Computed values

Q: What does HSE give for the Fe interstitial in B1 PbS (remark: this charge state isn't settled)?
A: The shortest Fe–S bond length, q = +2 is 2.35 Å.

Q: What does r²SCAN give for the Fe interstitial in Zn$_4$SeS$_3$ (P$\bar{4}$3m) (ordered phase of the alloy)?
A: The shortest Fe–S bond length, q = +3 is 2.28 Å, the shortest Fe–S bond length, q = +2 is 2.33 Å, the shortest Fe–S bond length, q = +1 is 2.35 Å and the shortest Fe–S bond length, q = 0 is 2.30 Å.